When the Co(C₂H₅)(CO)₃···Zn(CH₂CHCH₂)(C₂H₅) product complex formed by gas-phase ligand exchange between Co(CH₂CHCH₂)(CO)₃ and Zn(C₂H₅)₂ (multiplicity: singlet) is calculated with ωB97X-V, the overall charge on the first reactant's atoms by Hirshfeld (stockholder) partitioning is -0.14 e.
We ran r2SCAN meta-GGA on Pca2₁ Hf₀.₅Zr₀.₅O₂ with 6.25% Ce on the cation sites ((111) film with εxx = εyy = +3% in the film plane, one quasirandom Hf₁₅Zr₁₅Ce₂O₆₄ supercell, monodomain, index 1 for the long axis, index 3 for the polarization direction relative to fluorite) (remark: not checked against measurements) and found that its piezoelectric coefficient e33 is -2.47 C/m², its piezoelectric coefficient e31 is -4.97 C/m², its piezoelectric coefficient e32 is -3.08 C/m², its piezoelectric coefficient e15 is -0.69 C/m² and its piezoelectric coefficient e24 is 0.69 C/m².
We ran r2SCAN ΔSCF on HSE06 geometries on a Ga atom (bonded to 5 O at 1.94 to 2.06 Å; 0.7 Å into the amorphous Al2O3 from the interface) in a stack of amorphous Al2O3 on amorphous InGa3Zn2O8 (remark: atoms' shifts narrowly missed their lab check; one small model of the interface; includes this model's interface dipole) and found that its Ga 2p BE shift (reference: mean peak position inside the amorphous InGa₃Zn₂O₈ film) is 0.39 eV.
We ran RPBE//rev-vdW-DF2 on a (011)-oriented surface of ZrSi₂ (No. 63) (outer planes as cut: Si2/Zr/Si/Si at depths of 0.0/0.5/0.7/1.1 Å, axes: 3.7 × 14.8 × 3.7 Å) (remark: not checked against measurements; the surface reconstructs far from this termination) and found that its E_surf (at mid-range chemical potentials) is 1.4 J/m^2.